r2SCAN+rVV10 gives the band of the O-H stretch of hydrogen-bonded OH bonded to two Al (the lower in wavenumber of 2 such; one mode per cell) at the reacting site after the step O-H* + HfCl4 → O-HfCl3* + HCl on amorphous Al₂O₃ with 7.2 OH/nm² (1.1 nm² cell) (remark: not checked against measurements; one small patch, and a learned potential made the glass; other bonds also changed, which the equation doesn't show; the product may have lower forms) an out-of-plane IR intensity per cell of 0.2 km/mol.
r2SCAN+rVV10 gives the band of the skeletal bend at CH bonded to two C and Ru (mixed with the antisymmetric Ru-C stretch of CH bonded to two C and Ru; the lower in wavenumber of 2 such; 2 modes per cell) at the reacting site after the step RuCp2 → Ru(C5H5)* + C5H5* on clean Ir(111) (1.0 nm² cell) (remark: not checked against measurements; the product may have lower forms) an out-of-plane IR intensity per cell of 0.1 km/mol.
r2SCAN+rVV10 predicts that the band of the bend of CH bonded to two C and two Ru (mixed with the skeletal bend at CH bonded to two C and two Ru; bend of CH bonded to two C and Ru; the lower in wavenumber of 2 such; one mode per cell) at the reacting site after the step RuCp2 → Ru(C5H5)* + C5H5* on bare Ru(0001) (1.0 nm² cell) (remark: not checked against measurements; the product may have lower forms) has an out-of-plane IR intensity per cell of 0.2 km/mol.
r2SCAN+rVV10 predicts that the band of the O-H stretch of weakly hydrogen-bonded OH bonded to Si (the higher in wavenumber of 2 such; one mode per cell) at the reacting site before the step O-HfI3* + H2O → O-HfI2(OH)* + HI (earlier: HfI4 binds at O-H and loses I as HI) on low-cristobalite SiO₂(101) (single-silanol coverage: 4.9 nm⁻²) (1.6 nm² cell) (remark: not checked against measurements) has an out-of-plane IR intensity per cell of 2.6 km/mol.
rev-vdW-DF2 predicts that the band of the Hf-Cl stretch of Cl bonded to Hf (mixed with the motion of the slab's own bonds; one mode per cell) at the reacting site before the step O-HfCl3* + H2O → O-HfCl2(OH)* + HCl (earlier: HfCl4 binds at O-H and loses Cl as HCl) on amorphous InGaZnO₄ with 6.9 OH/nm² (1.2 nm² cell) (remark: not checked against measurements; one small patch, and a learned potential made the glass; other bonds also changed, which the equation doesn't show; less sure, as it couples to atoms that were held) has an out-of-plane IR intensity per cell of 49 km/mol.
PBEsol gives the band of the rock of CH3 bonded to C (mixed with the rock of CH2 bonded to C and N; the lower in wavenumber of 2 such; one mode per cell) at the reacting site before the step N-Hf(NH2)(NEtMe)2* + NH3 → N-Hf(NH2)2(NEtMe)* + HNEtMe (earlier: Hf(NEtMe)4 binds at N-H and loses NEtMe as HNEtMe, then NH3 replaces the grafted group's NEtMe with NH2, releasing HNEtMe) on β-Si₃N₄(0001) with 6.0 NH₂/nm² and 6.0 NH/nm² (1.5 nm² cell) (remark: not checked against measurements) an out-of-plane IR intensity per cell of 1.3 km/mol.
r2SCAN+rVV10 predicts that the band of the symmetric Hf-N stretch of N bonded to two C and Hf (mixed with the rock of CH3 bonded to N; symmetric N-C stretch of CH3 bonded to N; one mode per cell) at the reacting site after the step Si-H* + Hf(NMe2)4 → Si-Hf(NMe2)3* + HNMe2 on 4H-SiC(0001) surface with each topmost Si atom terminated by one H (1.0 nm² cell) (remark: not checked against measurements; the product may have lower forms) has an out-of-plane IR intensity per cell of 1.3 km/mol.
r2SCAN+rVV10 predicts that the band of the skeletal bend at N bonded to two C and Ge (mixed with the skeletal bend at Ge bonded to three Ge and N; one mode per cell) at the reacting site after the step Hf(NEtMe)4 → Hf(NEtMe)3* + NEtMe* on bare buckled-dimer Ge(100)-p(2×2) surface (1.3 nm² cell) (remark: not checked against measurements; the product may have lower forms) has an out-of-plane IR intensity per cell of 0.3 km/mol.
PBEsol gives the band of the antisymmetric Hf-O stretch of O bonded to three Hf (mixed with the skeletal bend at Hf bonded to two Cl and four O; Hf-O stretch of O bonded to two Hf; one mode per cell) at the reacting site after the step O-H* + O-HfCl3* → (O)2HfCl2* + HCl (earlier: HfCl4 binds at O-H and loses Cl as HCl) on amorphous HfO₂ with 6.7 OH/nm² (1.2 nm² cell) (remark: not checked against measurements; one small patch, and a learned potential made the glass; the product may have lower forms) an out-of-plane IR intensity per cell of 0.3 km/mol.
PBEsol gives the band of the antisymmetric deformation of CH3 bonded to Si (mixed with the antisymmetric deformation of CH3 bonded to Ga; 2 modes per cell) at the reacting site after the step Ga(CH3)3(g) → Ga(CH3)2* + CH3* (at two bonded surface atoms (bare Si and bare Si)) on otherwise H-covered Si(110) (1.3 nm² cell) (remark: not checked against measurements; the product may have lower forms) an out-of-plane IR intensity per cell of 1.1 km/mol.